| Formula | Case | Theory | Remark | Energy of removal at the most favourable site found, using surface ligands where any are needed [eV] |
|---|---|---|---|---|
| (2×1) Ge(100) with H on every dimer atom, one each, after 4.7 nm⁻² of the H is displaced by Cl | removal of one surface atom as GeCl4(g), 1.28 nm² cell | RPBE//r²SCAN+rVV10 | not checked against measurements; an upper bound | 2.94 |
| initially bare Si(111), with adatoms and rest atoms (2×2), after adsorbing 5.2 Br per nm² | removal of one surface atom as SiBr4(g), 1.53 nm² cell | r²SCAN+rVV10 | not checked against measurements; a rebuilt layer, which a real surface needn't reach; an upper bound | 5.32 |
| N-covered Rh(111) at a coverage of 16.1 N atoms/nm², starting from the clean surface | removal of one surface atom as Rh(g), 0.75 nm² cell | rev-vdW-DF2//r²SCAN+rVV10 | not checked against measurements; a rebuilt layer, which a real surface needn't reach; an upper bound; r2SCAN+rVV10's magnetism here may be an artefact | 6.91 |